Calculated properties

Task: estimate the ωB97X-D3(BJ) result for gaseous WFCl4 (name: tetrachlorofluorotungsten).
Answer: maximum Cl–W–F valence angle 125 degrees